Task: estimate the r2SCAN result for InGa6As6Sb (R3m, #160) (pressure: 4 GPa).
Answer: change in volume -5.263 %

Q: What does r2SCAN give for Mg4Zn3O7 (R-3m, #166) (pressure: 2 GPa)?
A: The change in volume is -1.083 %.